At the LAK on r²SCAN geometries level, a Zn atom (bonded to 4 O; 3.38 Å from the defect) at an O vacancy holding one H (charge +1; as H on metal; the missing O was bonded to 1 Ga and 3 Zn; nearest metals Ga at 1.7 Å, Zn at 2.0 Å, Zn at 2.3 Å, Zn at 2.4 Å and Zn at 3.4 Å) in amorphous GaZnO_x (Ga/Zn = 1/5) (remark: such values missed their lab check; a learned potential made the glass) shows a quadrupole coupling C_Q of ⁶⁷Zn of -13.8 MHz.
At the HSE06 on r²SCAN geometries level, a Zn atom (bonded to 3 O and 1 H; to 4 O without the defect; 1.85 Å from the defect) at interstitial H (charge -1; as H on metal; nearest metals Zn at 1.6 Å, Zn at 1.8 Å, Ga at 2.5 Å, Zn at 3.1 Å and In at 3.2 Å) in a-InGaZnO (In:Ga:Zn = 1:3:6) (remark: such values missed their lab check; a learned potential made the glass; usually not the lowest form at this charge) shows a quadrupole coupling C_Q of ⁶⁷Zn of 24.4 MHz.
At the r²SCAN level, a Zn atom (bonded to 4 O; 3.99 Å from the defect) at an O vacancy (charge 0; the missing O was bonded to 2 Ga and 1 Zn; nearest metals Zn at 1.5 Å, Ga at 1.9 Å, Ga at 2.4 Å, Zn at 3.2 Å and Zn at 3.4 Å) in amorphous GaZnO_x (Ga/Zn = 1/2) (remark: such values missed their lab check; a learned potential made the glass) shows a quadrupole coupling C_Q of ⁶⁷Zn of 26.5 MHz and a field-gradient asymmetry η of 0.53.
According to LAK on r²SCAN geometries, a Zn atom (bonded to 4 O; 3.38 Å from the defect) at an O vacancy holding one H (charge +1; as H on metal; the missing O was bonded to 3 In; nearest metals In at 1.9 Å, In at 2.3 Å, In at 2.6 Å, Zn at 3.3 Å and Zn at 3.3 Å) in amorphous InZnO_x (In/Zn = 1/1) (remark: such values missed their lab check; a learned potential made the glass; includes a lasting rearrangement of the glass) has a quadrupole coupling C_Q of ⁶⁷Zn of 22.5 MHz.
At the r²SCAN level, a Zn atom (bonded to 4 O at 1.94 to 2.17 Å) in a-InGaZnO (In:Ga:Zn = 1:4:1) (no defects, quench #4) (remark: such values missed their lab check; a learned potential made the glass) shows a quadrupole coupling C_Q of ⁶⁷Zn of 20.8 MHz and a field-gradient asymmetry η of 0.65.
According to r²SCAN, a Zn atom (neighbours O at 1.93, 2.03, 2.09 and 2.09 Å; H at 1.74 Å; nearest metal Zn at 3.04 Å; 1.74 Å from the defect) at interstitial H (charge -1; as H on metal; nearest metals Zn at 1.7 Å, In at 1.8 Å, Zn at 2.7 Å, Zn at 2.8 Å and Zn at 3.0 Å) in amorphous In-Ga-Zn oxide (In:Ga:Zn = 2:1:3) (remark: such values missed their lab check; a learned potential made the glass; usually not the lowest form at this charge; includes a lasting rearrangement of the glass) has a quadrupole coupling C_Q of ⁶⁷Zn of -8.3 MHz and a field-gradient asymmetry η of 0.58.
According to LAK on r²SCAN geometries, a Zn atom (bonded to 4 O; 3.68 Å from the defect) at interstitial H (charge -1; as a hydroxyl; nearest metals In at 2.6 Å, Ga at 2.6 Å, In at 2.6 Å, In at 2.6 Å and Ga at 2.9 Å) in a-InGaZnO (In:Ga:Zn = 3:2:1) (remark: such values missed their lab check; a learned potential made the glass; it may ionize in a larger cell; metals trap two of the electrons, and in HSE06 such forms are almost never as stable as charge +1) has a quadrupole coupling C_Q of ⁶⁷Zn of 18.9 MHz.
At the HSE06 on r²SCAN geometries level, a Zn atom (bonded to 4 O; 3.20 Å from the defect) at interstitial H (charge -1; as H on metal; nearest metals In at 1.8 Å, Zn at 1.8 Å, Zn at 2.8 Å, Zn at 2.9 Å and Zn at 3.0 Å) in amorphous InZnO_x (In/Zn = 1/5) (remark: such values missed their lab check; a learned potential made the glass; usually not the lowest form at this charge) shows a quadrupole coupling C_Q of ⁶⁷Zn of -11.8 MHz.
According to r²SCAN, a Zn atom (bonded to 5 O; 2.35 Å from the defect) at interstitial H (charge +1; as a hydroxyl; nearest metals Zn at 2.4 Å, Zn at 2.5 Å, Zn at 2.5 Å, In at 2.6 Å and Zn at 2.6 Å) in amorphous InZnO_x (In/Zn = 1/2) (remark: such values missed their lab check; a learned potential made the glass; the sign means little, as η is near 1) has a quadrupole coupling C_Q of ⁶⁷Zn of -22.0 MHz and a field-gradient asymmetry η of 0.90.
At the HSE06 on r²SCAN geometries level, a Zn atom (bonded to 4 O; 3.74 Å from the defect) at an O vacancy holding one H (charge +1; as H on metal; the missing O was bonded to 1 Ga and 2 Zn; nearest metals Ga at 1.7 Å, Zn at 2.0 Å, Zn at 2.2 Å, Zn at 2.9 Å and Zn at 3.8 Å) in amorphous GaZnO_x (Ga/Zn = 1/1) (remark: such values missed their lab check; a learned potential made the glass) shows a quadrupole coupling C_Q of ⁶⁷Zn of -12.6 MHz.
At the HSE06 on r²SCAN geometries level, a Zn atom (bonded to 4 O; 3.28 Å from the defect) at an O vacancy holding two H (charge 0; as two H on metals; the missing O was bonded to 2 In, 1 Ga and 1 Zn; nearest metals In at 2.0 Å, Ga at 2.3 Å, Zn at 2.6 Å, In at 2.6 Å and Zn at 3.5 Å) in low-density a-InGaZnO₄ (ρ = 4.75 g/cm³) (remark: such values missed their lab check; a learned potential made the glass; includes a lasting rearrangement of the glass) shows a quadrupole coupling C_Q of ⁶⁷Zn of -18.9 MHz.
At the r²SCAN level, a Zn atom (bonded to 5 O at 1.95 to 2.29 Å) in a-InGaZnO (In:Ga:Zn = 5:1:6) (no defects, quench #7) (remark: such values missed their lab check; a learned potential made the glass) shows a quadrupole coupling C_Q of ⁶⁷Zn of -26.6 MHz and a field-gradient asymmetry η of 0.78.